Computed values

formula, case, theory, shortest bond from adsorbate O to surface Ru [Å], longest C-H bond length within the adsorbate [Å], C-O bond length within the adsorbate [Å], O-H bond length within the adsorbate [Å]
"CH3OH* on F-precovered Ru(0001), 11.8 F nm⁻²", supercell area of 1.02 nm², rev-vdW-DF2, 2.07, 1.10, 1.45, 1.01